Crystal & Space group & Theory & Remark & Electron effective mass [m_e] \\
\hline
KAg2YCl6 & R-3 & DFT-LDA & - & 0.47 \\
ordered In$_{0.2}$Al$_{0.8}$Sb & I$\bar{4}$m2 & DFT (PBEsol) & doubtful & 0.13 \\
La$_2$OTeS & Ima2 & r2SCAN meta-GGA & - & 0.46 \\
ordered LiBa$_{0.5}$Sr$_{0.5}$P & P$\bar{3}$m1 & DFT (PBEsol) & - & 0.45 \\
Ba2LuO3Cl & P4/nmm & OFR2 & - & 0.67 \\
Sr$_4$N$_2$HBr & R$\bar{3}$m & DFT (PBEsol) & - & 0.78 \\
ordered Ba$_{1.5}$Sr$_{1.5}$BPO$_3$ & P$\bar{6}$m2 & DFT-LDA & - & 0.92 \\
SiC$_3$O$_8$ & C2 & r2SCAN meta-GGA & - & 2.86 \\